Simulation summary

Q: What does r²SCAN give for Ir3RuO8 in Immm?
A: The density of states within about 0.4 eV of the Fermi level is 0.457 states/eV per atom, the shear modulus (Hill average) is 108.9 GPa, the Young's modulus (Hill average) is 291.0 GPa, the energy of mixing from RuO2 and IrO2 in the P42/mnm structure is -8.433 meV/atom, the Poisson's ratio (Hill average) is 0.336 and the longitudinal speed of sound in a polycrystal is 6.464 km/s.

Task: estimate the DFT-LDA result for Te at the Se position (Te_{Se}) (next to 3 Cu and 1 Ti) in TiCu6GeSe8 in I-4m2, tetragonal (site fraction 1/16).
Answer: density of states within about 0.4 eV of the Fermi level 0.529 states/eV per atom

Task: estimate the r²SCAN result for LaPd4B in P6/mmm, hexagonal.
Answer: density of states within about 0.4 eV of the Fermi level 0.366 states/eV per atom

Task: estimate the HSE result for NaPdTl2F6 in I4/mmm, tetragonal.
Answer: density of states within about 0.4 eV of the Fermi level 0.269 states/eV per atom

Task: estimate the GGA-PBEsol result for Ba2Nb5O9 in P4/mmm.
Answer: density of states within about 0.4 eV of the Fermi level 0.213 states/eV per atom

Q: What does GGA-PBEsol give for a neutral Ni-on-Y antisite defect (Ni_{Y}) in Y3IrNi2Al3 in P31m, trigonal (27-atom supercell)?
A: The density of states within about 0.4 eV of the Fermi level is 0.649 states/eV per atom.

Q: What does optB88-vdW give for Ta substituting for Ti in MgTiPd in P4/nmm (1 in 8)?
A: The density of states within about 0.4 eV of the Fermi level is 0.572 states/eV per atom.

Task: estimate the HSE result for ScVSb in Pnma.
Answer: density of states within about 0.4 eV of the Fermi level 0.415 states/eV per atom

Task: estimate the HSE result for Ta at the Ti position (Ta_{Ti}) (site 1 of 4) in Ti5Mo3 in Pmm2, orthorhombic (site fraction 1/20).
Answer: density of states within about 0.4 eV of the Fermi level 0.942 states/eV per atom

Q: What does HSEsol give for Sc2CuGa2 in P4/mbm, tetragonal?
A: The density of states within about 0.4 eV of the Fermi level is 0.495 states/eV per atom.

Q: What does SG4 give for Pd at the Au position (Pd_{Au}) in delta-AuSn in P63/mmc, hexagonal (site fraction 1/16)?
A: The density of states within about 0.4 eV of the Fermi level is 0.344 states/eV per atom.

Q: What does HSEsol give for Sb substituting for V in V in Im-3m (1 in 32)?
A: The density of states within about 0.4 eV of the Fermi level is 1.068 states/eV per atom.